r2SCAN gives Na2LuCoF7 [Imma] a magnetic moment of 0.00 μB per atom.